DFT results

A loss peak (mostly the Si-O stretch of O bonded to Hf and Si) in the infrared difference spectrum (after less before, reacting groups only, field normal to the surface, 20 cm-1 line width) of the step O-H* + (O)2HfCl2* → (O)3HfCl* + HCl (earlier: HfCl4 binds at O-H and loses Cl as HCl, then the grafted group loses Cl as HCl to another O-H) on a-SiO2 (4.1 OH/nm²) (cell covering 1.5 square nanometres) was studied in r²SCAN+rVV10 (remark: not checked against measurements; one small patch, and a learned potential made the glass; the product may have lower forms), where its infrared intensity lost (per cell, as that of one line of the same height) equals 410 km/mol.